Simulation summary

Mg6SO3Se2 (space group P1); PBEsol; static dielectric constant: 9
SbGa3N3As (space group P3m1); PBEsol; frequency of the lowest Γ-point optical mode (negative values denote imaginary frequencies): 17.30 cm-1